| crystal | functional | remark | result |
|---|---|---|---|
| amorphous Ge28Sb18Se54 | r2SCAN with HSE06's shift | a learned potential made the glass; this method failed a lab check: Tauc gap, between like materials | computed Tauc bandgap Eg 1.09 eV |
| amorphous Si71Zn29 oxide | r2SCAN | a learned potential made the glass | DC dielectric constant 5.32 |
| lanthanum titanium niobium germanium oxide glass (La0.47Ti0.2Nb0.17Ge0.16O1.85) | r2SCAN | a learned potential made the glass | DC dielectric constant 19.5 |
| Si34.9Y4.8O27.2N33.2 glass | r2SCAN | a learned potential made the glass | DC dielectric constant 8.20 |